## orthorhombic Ga5Al3Sb4As4 [Amm2, no. 38]
TPSS results
remark: doubtful: it includes the strain energy of another functional's geometry
E_mix (ref. Ga5Al3Sb8 and Ga5Al3As8, both Amm2): 33.70 meV per atom